Simulation summary

HSE06@PBE predicts that a sheet of W2S3Se (Pm) (2 layers) (remark: doubtful) has an electron affinity of 3.33 eV.